Computed values

Task: estimate the DFT-r2SCAN result for ScInAlN3 in P3m1 (+1% equibiaxial strain in (0001)).
Answer: energy relative to the unstrained cell 3.203 meV/atom and mean in-plane stress, positive in tension 4.982 GPa

Task: estimate the DFT (LDA) result for HfIr3 in Pm-3m.
Answer: density of states within about 0.2 eV of the Fermi level 0.672 states/eV per atom and mean Fermi velocity 5.237 10⁵ m/s

Q: What does optB88-vdW give for Sr2SeH2 in P-3m1?
A: The mean electron effective mass is 0.53 electron masses.

Task: estimate the DFT-PBEsol result for tribarium diantimonide in P-3m1.
Answer: elastic constant C44 15.00 GPa, Poisson's ratio (Hill average) 0.299, longitudinal speed of sound in a polycrystal 3.015 km/s, transverse speed of sound in a polycrystal 1.615 km/s and elastic Debye temperature 153.8 K

Q: What does PET-OMat-S (machine-learned potential) give for InHgBi2Sb2 in Pm (remark: without LO-TO splitting)?
A: The highest zone-center phonon frequency is 126 cm⁻¹.

Task: estimate the DFT-PBEsol result for K2Na2PbO4 in C2/m (remark: without LO-TO splitting).
Answer: highest zone-center phonon frequency 450 cm⁻¹

Q: What does PBEsol+D3(BJ) give for As5P3 in P1 (remark: doubtful: it includes the strain energy of another functional's geometry)?
A: The formation energy is 0.13 eV per atom.

Task: estimate the MS-PBEl result for BeCd3O4 in I-42m.
Answer: hole mass (harmonic mean over directions) 1.571 m_e

Task: estimate the HSEsol result for Pd6CuAu2Zn3 in Cmmm.
Answer: density of states within about 0.4 eV of the Fermi level 0.191 states/eV per atom

Q: What does DFT-PBEsol give for CuSbSiTe4 in I-4 (remark: doubtful: the cell is unstable against strain in DFT)?
A: The elastic constant C11 is 43.60 GPa, the elastic constant C12 is 18.28 GPa, the elastic constant C13 is 18.74 GPa, the elastic constant C33 is 15.00 GPa and the elastic constant C44 is 5.77 GPa.

Q: What does PET-OMAD-S (machine-learned potential) give for ordered PbSe0.5Te0.5 in Pmmn?
A: The volume is 30.9 Å³ per atom.

Q: What does DFT-r2SCAN give for Cr4Ru in I4/m (-2% biaxial strain in the (001) plane)?
A: The strain normal to the (001) plane is 1.642 %.

Task: estimate the PET-MAD-S 1.6 (machine-learned potential) result for CaYPt2 in Amm2.
Answer: shear modulus (Hill average) 32.67 GPa, Young's modulus (Hill average) 86.13 GPa, Poisson's ratio (Hill average) 0.318, longitudinal speed of sound in a polycrystal 3.567 km/s, transverse speed of sound in a polycrystal 1.842 km/s and elastic Debye temperature 217.9 K

Q: What does HSE12s give for Sc8Zr2ZnHg in I4/mmm (-1% uniaxial deformation along [110])?
A: The calculated band gap is 0.00 eV.

Task: estimate the DFT-PBEsol result for AgCu2Ti in I-4m2.
Answer: resistivity at 300 K 33.5 μΩ cm

Q: What does DFT-r2SCAN give for MgBeSe2 in Cm?
A: The lattice constant a is 12.91 Å, the lattice constant b is 3.875 Å, the lattice constant c is 6.919 Å, the density is 3.716 g/cm³, the mean distance to the nearest neighbour is 2.325 Å and the β of the conventional cell is 99.05 °.

Task: estimate the DFT-PBEsol result for SrIrZnCd in Cm.
Answer: calculated band gap 0.00 eV

Q: What does DFT-r2SCAN give for CSi4 in Imm2?
A: The volume is 15.6 Å³ per atom.

Task: estimate the BLYP+D3(BJ) result for K4Li4SeSTe2 in I4mm.
Answer: highest zone-centre vibration of the computed cell 434.5 cm⁻¹

Task: estimate the rMGGAC result for SrPH in R3m.
Answer: hole mass (harmonic mean over directions) 0.397 m_e

Q: What does MS0 give for Y2AgO2 in I4/mmm?
A: The formation energy is -2.65 eV per atom.

Task: estimate the DFT-PBEsol result for Ir2ZnGa in P4/mmm.
Answer: elastic constant C33 354.5 GPa, elastic constant C44 120.3 GPa, Poisson's ratio (Hill average) 0.310, longitudinal speed of sound in a polycrystal 4.918 km/s, transverse speed of sound in a polycrystal 2.582 km/s and elastic Debye temperature 360.9 K

Q: What does PBEsol+SOC give for CdSm2Y in P4mm?
A: The net magnetic moment is 3.34 μB per atom.

Q: What does DFT-PBEsol give for AgAl3As2Se2 in P-4m2?
A: The elastic constant C13 is 54.13 GPa, the elastic constant C33 is 93.01 GPa, the elastic constant C44 is 29.34 GPa, the Poisson's ratio (Hill average) is 0.329, the longitudinal speed of sound in a polycrystal is 4.800 km/s and the transverse speed of sound in a polycrystal is 2.425 km/s.